DFT results

| Crystal | Case | Functional | Remark | Rice-Wang change in the work of separation per solute atom (negative if embrittling) (solute on the AlN fracture surface) [eV] |
|---|---|---|---|---|
| interstitial B at the coincidence interface of C54 TiSi2(001) with N-terminated wurtzite AlN(000-1) | one solute atom per 0.79 nm², matched at 4:9 surface cells, rotated by 0.1°, AlN strained by 2.5% and 1.9%, with a the shortest axis and c the longest | GGA-PBEsol | the same calculation in r2SCAN missed its lab check; an idealized interface, with no sites tried inside the AlN; the fracture surfaces are metastable; the conductor would break within itself first; includes a transfer of charge that parted faces wouldn't have | -2.58 |